formula; space group; theory; result
Ho2CsTe3; R3m, no. 160; DFT-PBEsol; "minimum plasma energy ħω_p over all directions 0.31 eV; maximum directional plasma frequency ωp,max 3.39 eV; square root of the Fermi-surface average of v_F² 6.01 10⁵ m/s; ρλ product 39.0 10⁻¹⁶ Ω m²; best-axis resistivity scaling figure of merit ρ0 × λ 26.1 10⁻¹⁶ Ω m²; transport spin polarisation Pt (negative for minority spin) 0.00 %"
Ti4LaSr3N8; P4mm, no. 99; DFT (r2SCAN); "minimum plasma energy ħω_p over all directions 2.07 eV; maximum directional plasma frequency ωp,max 2.54 eV; unscreened plasma frequency along a 2.54 eV; ħω_p,b 2.54 eV; ħω_p,c 2.07 eV; square root of the Fermi-surface average of v_F² 3.43 10⁵ m/s"
AuGe5Te4; R-3m; DFT (r2SCAN); "minimum plasma energy ħω_p over all directions 4.72 eV; maximum directional plasma frequency ωp,max 5.17 eV; unscreened plasma frequency along a 4.72 eV; ħω_p,b 4.72 eV; ħω_p,c 5.17 eV; square root of the Fermi-surface average of v_F² 8.13 10⁵ m/s"
Al2PdMn2B2; Cmmm, no. 65; DFT (r2SCAN); "minimum plasma energy ħω_p over all directions 3.00 eV; maximum directional plasma frequency ωp,max 4.43 eV; unscreened plasma frequency along a 4.43 eV; ħω_p,b 3.01 eV; ħω_p,c 3.00 eV; square root of the Fermi-surface average of v_F² 3.82 10⁵ m/s"
SrSc4O6; Cmcm; DFT (r2SCAN); "minimum plasma energy ħω_p over all directions 1.11 eV; maximum directional plasma frequency ωp,max 3.32 eV; unscreened plasma frequency along a 3.32 eV; ħω_p,b 3.19 eV; ħω_p,c 1.11 eV; square root of the Fermi-surface average of v_F² 3.27 10⁵ m/s"
Sc7Ti4N12; P-1; DFT (r2SCAN); "minimum plasma energy ħω_p over all directions 1.88 eV; maximum directional plasma frequency ωp,max 2.91 eV; unscreened plasma frequency along a 2.89 eV; ħω_p,b 2.22 eV; ħω_p,c 2.23 eV; square root of the Fermi-surface average of v_F² 4.72 10⁵ m/s"
Re4Mo5W3Ti2; P4/mmm, no. 123; DFT-PBEsol; "minimum plasma energy ħω_p over all directions 3.83 eV; maximum directional plasma frequency ωp,max 5.29 eV; unscreened plasma frequency along a 5.29 eV; ħω_p,b 5.29 eV; ħω_p,c 3.83 eV; square root of the Fermi-surface average of v_F² 4.60 10⁵ m/s"
NbTeS4; P21/c; DFT (r2SCAN); "minimum plasma energy ħω_p over all directions 0.46 eV; maximum directional plasma frequency ωp,max 5.08 eV; unscreened plasma frequency along a 0.70 eV; ħω_p,b 3.56 eV; ħω_p,c 5.08 eV; square root of the Fermi-surface average of v_F² 8.76 10⁵ m/s"
Sc8Hf3TaN12; C2/m; DFT (r2SCAN); "minimum plasma energy ħω_p over all directions 5.46 eV; maximum directional plasma frequency ωp,max 5.77 eV; unscreened plasma frequency along a 5.77 eV; ħω_p,b 5.61 eV; ħω_p,c 5.46 eV; square root of the Fermi-surface average of v_F² 7.97 10⁵ m/s"
Ni6Sm3Sb5; P-6, no. 174; r²SCAN+rVV10; "minimum plasma energy ħω_p over all directions 0.98 eV; ωp,max 3.22 eV; unscreened plasma frequency along a 0.98 eV; ħω_p,b 0.98 eV; ħω_p,c 3.22 eV; square root of the Fermi-surface average of v_F² 2.32 10⁵ m/s"
CuNi8F24; Pmmm; DFT (r2SCAN); "minimum plasma energy ħω_p over all directions 1.83 eV; maximum directional plasma frequency ωp,max 2.22 eV; unscreened plasma frequency along a 1.83 eV; ħω_p,b 2.22 eV; ħω_p,c 2.16 eV; square root of the Fermi-surface average of v_F² 3.05 10⁵ m/s"
Pd4Rh4Ge; I4/mmm, no. 139; DFT (r2SCAN); "minimum plasma energy ħω_p over all directions 4.24 eV; maximum directional plasma frequency ωp,max 5.29 eV; unscreened plasma frequency along a 4.24 eV; ħω_p,b 4.24 eV; ħω_p,c 5.29 eV; square root of the Fermi-surface average of v_F² 3.19 10⁵ m/s"
Hf4NH5; R3m, no. 160; DFT (r2SCAN); "minimum plasma energy ħω_p over all directions 3.61 eV; maximum directional plasma frequency ωp,max 4.04 eV; unscreened plasma frequency along a 3.61 eV; ħω_p,b 3.61 eV; ħω_p,c 4.04 eV; square root of the Fermi-surface average of v_F² 4.78 10⁵ m/s"
MgZn2-type Os2Sc; -; DFT (r2SCAN); "minimum plasma energy ħω_p over all directions 3.12 eV; maximum directional plasma frequency ωp,max 5.45 eV; square root of the Fermi-surface average of v_F² 3.48 10⁵ m/s; ρλ product 11.0 10⁻¹⁶ Ω m²; best-axis resistivity scaling figure of merit ρ0 × λ 6.2 10⁻¹⁶ Ω m²; product of bulk resistivity and mean free path along the least favourable axis 17.7 10⁻¹⁶ Ω m²"
Mg5Bi4Y15AsSe15; P4/mmm, no. 123; r²SCAN+rVV10; "minimum plasma energy ħω_p over all directions 2.60 eV; maximum directional plasma frequency ωp,max 4.32 eV; unscreened plasma frequency along a 4.32 eV; ħω_p,b 4.32 eV; ħω_p,c 2.60 eV; square root of the Fermi-surface average of v_F² 6.43 10⁵ m/s"
AlTbB4; Cmmm, no. 65; DFT (r2SCAN); "minimum plasma energy ħω_p over all directions 3.01 eV; maximum directional plasma frequency ωp,max 5.61 eV; square root of the Fermi-surface average of v_F² 7.95 10⁵ m/s; ρλ product 23.9 10⁻¹⁶ Ω m²; best-axis resistivity scaling figure of merit ρ0 × λ 14.1 10⁻¹⁶ Ω m²; product of bulk resistivity and mean free path along the least favourable axis 43.9 10⁻¹⁶ Ω m²"